DFT results

DFT (PBEsol) run on α-SrTa2O6, Na-for-Sr substitution (Na_{Sr}), substitution level 1/4 finished: total magnetic moment per cell = 0.999 μB, largest atomic spin magnetic moment = 0.111 μB
hybrid DFT (HSE06) run on ZnTe, As-for-Zn substitution (As_{Zn}), substitution level 1/27 (remark: doubtful) finished: total magnetic moment per cell = 1 μB
SCAN run on CdZnS2 [P3m1], neutral Cd vacancy (site 3 of 3), 36-atom cell (remark: doubtful: the moment doesn't fit the electron count, so bands are partly filled on this k-mesh) finished: total magnetic moment per cell = 0.783 μB, largest atomic spin magnetic moment = 0.134 μB
DFT (r2SCAN) run on anhydrite III (CaSO4) [P6422, no. 181], vanadium-for-S substitution, substitution level 1/6 finished: total magnetic moment per cell = 1 μB, largest atomic spin magnetic moment = 0.203 μB
PBEsol+SOC run on KBrF4 [I4/mcm, no. 140], neutral F-site vacancy (V_{F}), 24-atom simulation cell finished: total magnetic moment per cell = 0.992 μB, largest atomic spin magnetic moment = 0.409 μB, largest single-atom μ_orb (magnitude) = 0.017 μB
r2SCAN+D3(BJ)-ATM run on TaIrSi [F-43m, no. 216], As-for-Si substitution (As_{Si}), substitution level 1/16 (remark: doubtful: the moment doesn't fit the electron count, so bands are partly filled on this k-mesh) finished: total magnetic moment per cell = 0.778 μB, largest atomic spin magnetic moment = 0.039 μB
hybrid DFT (HSE06) run on Ba4TiRu3O12 [R-3m, no. 166], La-for-Ba substitution (La_{Ba}) (site 2 of 2), substitution level 1/8 finished: total magnetic moment per cell = 7 μB, largest atomic spin magnetic moment = 1.255 μB
r2SCAN+rVV10 run on Ca4TiN4 [P-1], Bi substituting for Ti, 1 in 4 finished: total magnetic moment per cell = 1 μB, largest atomic spin magnetic moment = 0.386 μB
vdW-DF-cx run on ordered inverse spinel Mg2TiO4, Au-for-Mg substitution (Au_{Mg}) (4-fold site), substitution level 1/8 (remark: doubtful: the moment doesn't fit the electron count, so bands are partly filled on this k-mesh) finished: total magnetic moment per cell = 0.874 μB, largest atomic spin magnetic moment = 0.379 μB
DFT (r2SCAN) run on cristobalite-like GeSe2 [I-42d, no. 122], Rh-for-Ge substitution (Rh_{Ge}), substitution level 1/10 finished: total magnetic moment per cell = 0.999 μB, largest atomic spin magnetic moment = 0.491 μB
r2SCAN+rVV10 run on Zn3Al2Se6 [R3, no. 146], Bi-for-Se substitution (Bi_{Se}) (site 1 of 4), substitution level 1/24 finished: total magnetic moment per cell = 1 μB, largest atomic spin magnetic moment = 0.218 μB
DFT (r2SCAN) run on stannite Cu2CdSnSe4 [I-42m, no. 121], W-for-Sn substitution (W_{Sn}), substitution level 1/4 finished: total magnetic moment per cell = 1.926 μB, largest atomic spin magnetic moment = 1.215 μB